Calculations on tetragonal Ti2Bi [I4/mmm] (ε_biax = +3% in the (100) plane) with LDA yield a density of states within about 0.2 eV of the Fermi energy of 0.982 states/eV per atom, an energy relative to the unstrained structure of 10.67 meV/atom and a direction-averaged in-plane stress σip (positive for tension) of 3.308 GPa.
With BLYP, we obtain for tetragonal In3Sc2Au2Zn [P-4m2] (keeping the Mg3Sc2Au2Zn lattice) a density of states within about 0.2 eV of the Fermi energy of 0.477 states/eV per atom.
With vdW-DF-cx, we obtain for tetragonal BaLaZr2O6 [P4/mmm] (keeping the BaLaTi2O6 lattice) a density of states within about 0.2 eV of the Fermi energy of 0.280 states/eV per atom.
With rev-vdW-DF2, we obtain for orthorhombic Al [Cmcm] a density of states within about 0.2 eV of the Fermi energy of 0.384 states/eV per atom and an average electron speed at the Fermi level of 12.87 10⁵ m/s.
With r2SCAN, we obtain for orthorhombic NbPt [Pmma] (-1.6% [001] uniaxial strain) a density of states within about 0.2 eV of the Fermi energy of 0.805 states/eV per atom, an average electron speed at the Fermi level of 4.324 10⁵ m/s, an energy relative to the unstrained structure of 4.295 meV/atom and a uniaxial tensile stress (negative in compression) of -5.411 GPa.
Calculations on tetragonal MoNi2Al [P4/mmm] (keeping the MoRu2Al lattice) with PBEsol yield a density of states within about 0.2 eV of the Fermi energy of 1.079 states/eV per atom and an average electron speed at the Fermi level of 3.166 10⁵ m/s.
Calculations on cubic InSnCu4 [F-43m] (keeping the InNbCu4 lattice) with PBEsol+SOC yield a density of states within about 0.2 eV of the Fermi energy of 0.231 states/eV per atom.
Calculations on SrMgAgSn2 [I-4m2] with PBEsol yield a density of states within about 0.2 eV of the Fermi energy of 0.222 states/eV per atom, a shear modulus (VRH average) of 25.00 GPa, a modulus of elasticity (Hill average) of 64.30 GPa, an elastic modulus C11 of 81.55 GPa, an elastic modulus C12 of 29.26 GPa and an elastic modulus C13 of 33.72 GPa.
Calculations on B2 CoGa [Pm-3m] (-1% [001] uniaxial strain) with HSE06 yield a density of states within about 0.2 eV of the Fermi energy of 0.282 states/eV per atom, an average electron speed at the Fermi level of 4.126 10⁵ m/s, an energy relative to the unstrained structure of 0.914 meV/atom and a uniaxial tensile stress (negative in compression) of -2.396 GPa.
Calculations on trigonal Ti3S2Se2Te2 [P3m1] with HISS yield a density of states within about 0.2 eV of the Fermi energy of 0.208 states/eV per atom.
With SOGGA, we obtain for trigonal SnVAsO6 [P312] (remark: not the ground state) a density of states within about 0.2 eV of the Fermi energy of 0.427 states/eV per atom, a near-EF spin polarization of 81.76 % and a largest on-site spin moment of 1.433 μB.
With PBEsol, we obtain for cubic Y2CuIn [Fm-3m] a density of states within about 0.2 eV of the Fermi energy of 0.879 states/eV per atom, an average electron speed at the Fermi level of 2.176 10⁵ m/s, a shear modulus (VRH average) of 29.68 GPa, a modulus of elasticity (Hill average) of 77.98 GPa, an elastic modulus C11 of 96.96 GPa and an elastic modulus C12 of 56.13 GPa.
With PBEsol, we obtain for tetragonal ZrNbSb [I4/mmm] (+2% (100) biaxial strain, out-of-plane dimension fixed) a density of states within about 0.2 eV of the Fermi energy of 0.601 states/eV per atom, an energy relative to the unstrained structure of 15.30 meV/atom and a direction-averaged in-plane stress σip (positive for tension) of 5.620 GPa.
With WC, we obtain for cubic TiVW2 [F-43m] a density of states within about 0.2 eV of the Fermi energy of 1.293 states/eV per atom and an average electron speed at the Fermi level of 4.493 10⁵ m/s.
With HSEsol, we obtain for Ag (+3% (111) biaxial strain, out-of-plane dimension fixed) a density of states within about 0.2 eV of the Fermi energy of 0.242 states/eV per atom and an average electron speed at the Fermi level of 15.98 10⁵ m/s.
With LDA, we obtain for tetragonal AuAg [P4/nmm] a density of states within about 0.2 eV of the Fermi energy of 0.280 states/eV per atom and an average electron speed at the Fermi level of 11.95 10⁵ m/s.
With HSE12+SOC, we obtain for hexagonal Nb4N2SnS [P-6m2] a density of states within about 0.2 eV of the Fermi energy of 0.514 states/eV per atom.
Calculations on orthorhombic Sr2IrRuFe2Ge4 [C222] with HSEsol yield a density of states within about 0.2 eV of the Fermi energy of 0.329 states/eV per atom, a near-EF spin polarization of 23.40 % and a largest on-site spin moment of 3.141 μB.
With HSE06, we obtain for PbSi3Ge4 [R3m] a density of states within about 0.2 eV of the Fermi energy of 0.067 states/eV per atom.
With PBEsol, we obtain for BaMg2In2 [I4/mmm] a density of states within about 0.2 eV of the Fermi energy of 0.521 states/eV per atom.
Calculations on Heusler TiCu2Al (-3% [110] uniaxial strain) with SCAN yield a density of states within about 0.2 eV of the Fermi energy of 0.389 states/eV per atom and an average electron speed at the Fermi level of 5.309 10⁵ m/s.
With HSE06, we obtain for hexagonal VFeBi [P63/mmc] (remark: doubtful: the cell isn't fully relaxed) a density of states within about 0.2 eV of the Fermi energy of 0.201 states/eV per atom, a near-EF spin polarization of -52.71 % and a largest on-site spin moment of 3.237 μB.
With HSE06, we obtain for Hf3O [R-3c] a density of states within about 0.2 eV of the Fermi energy of 0.204 states/eV per atom.
Calculations on monoclinic SnGeSi [C2/m] with SOGGA yield a density of states within about 0.2 eV of the Fermi energy of 0.036 states/eV per atom.
Calculations on tetragonal Ir5Pt3 [P4/mmm] (under 2.5 GPa) with HSE06 yield a density of states within about 0.2 eV of the Fermi energy of 0.957 states/eV per atom.
With r²SCAN+SOC, we obtain for cubic AlAgCu4 [F-43m] a density of states within about 0.2 eV of the Fermi energy of 0.415 states/eV per atom.
Calculations on orthorhombic W2PtPd3 [Pmm2] with optB88-vdW yield a density of states within about 0.2 eV of the Fermi energy of 0.600 states/eV per atom.
Calculations on hexagonal SrPtAl [P-62m] with HSE12s yield a density of states within about 0.2 eV of the Fermi energy of 0.386 states/eV per atom.
With AM05, we obtain for cubic CaLuZn4 [F-43m] a density of states within about 0.2 eV of the Fermi energy of 0.413 states/eV per atom.
Calculations on rhombohedral SrPtZn2 [R3m] with r²SCAN+SOC yield a density of states within about 0.2 eV of the Fermi energy of 0.446 states/eV per atom and an average electron speed at the Fermi level of 6.128 10⁵ m/s.
With r2SCAN, we obtain for Mo2W7 [P-3m1] (on the lattice of Ti2W7) a density of states within about 0.2 eV of the Fermi energy of 0.436 states/eV per atom.
With r2SCAN, we obtain for tetragonal La2ZrInO [P4/mmm] a density of states within about 0.2 eV of the Fermi energy of 0.926 states/eV per atom, an orientationally averaged unscreened plasma frequency of 3.186 eV, an ab-plane unscreened plasma frequency of 2.993 eV, a Drude plasma frequency for light polarized along c of 3.540 eV, a (ρλ)_avg over directions of 16.30 10⁻¹⁶ Ω m² and an ab-plane ρ × λ of 20.00 10⁻¹⁶ Ω m².